Simulation summary

[SevenNet-l3i5 (machine-learned potential)] YZr2Zn in P4mm, neutral Y vacancy, 32-atom cell, from the pure elements: defect formation energy = 1.69 eV
[vdW-DF] tetragonal ordered Sn₀.₀₆₂₅Si₀.₄₃₇₅Ge₀.₅ in P4̄2m, neutral Si vacancy defect (site 4 of 4), 32-atom cell, chemical potentials of the pure elements (remark: doubtful: it includes the strain energy of another functional's geometry): defect formation energy = 1.62 eV
[r2SCAN+D3(BJ)] Ag4Cu3 in R3m, neutral Ag interstitial, 28-atom cell, Ag-rich (remark: doubtful: it includes the strain energy of another functional's geometry): defect formation energy = 1.47 eV
[r2SCAN meta-GGA] hexagonal ScInAl in P6̄m2, neutral Al vacancy defect, 36-atom cell, chemical potentials of the pure elements (remark: doubtful): defect formation energy = 0.41 eV
[r2SCAN meta-GGA] tetragonal FrLiWO₄ in I4̄, neutral O self-interstitial, 28-atom cell, chemical potentials of the pure elements: defect formation energy = 2.41 eV
[BEEF-vdW] orthorhombic NaLaTi₂O₆ in Pmn2₁, neutral Li in an interstitial position, 40-atom cell, chemical potentials of the pure elements (remark: doubtful: it includes the strain energy of another functional's geometry): defect formation energy = 0.00 eV
[r2SCAN meta-GGA] monoclinic Ag₅Al₃ in C2/m, neutral Ag vacancy defect (site 3 of 3), supercell of 24 atoms, under silver-rich conditions: defect formation energy = 0.65 eV
[r2SCAN+SOC] Hf5Ti2C7 in P-1, neutral C interstitial, 42-atom cell, from the pure elements (remark: doubtful: it includes the strain energy of another functional's geometry): defect formation energy = 2.70 eV
[SOGGA] Rb2KOCl in Cmcm, neutral Rb vacancy, 30-atom cell, from the pure elements (remark: doubtful: it includes the strain energy of another functional's geometry): defect formation energy = 1.92 eV
[DFT (PBEsol)] trigonal FeNi₂ in P3̄m1, neutral Fe vacancy defect, supercell of 27 atoms, under iron-rich conditions: defect formation energy = 1.76 eV
[PET-OMat-S (machine-learned potential)] orthorhombic SrMg₂Pd in Cmcm, neutral H in an interstitial position, 32-atom cell, chemical potentials of the pure elements: defect formation energy = -0.30 eV
[PET-MAD-S 1.6 (machine-learned potential)] Ba2SrPd9 in C2/m, neutral Pd interstitial, 36-atom cell, from the pure elements: defect formation energy = 1.92 eV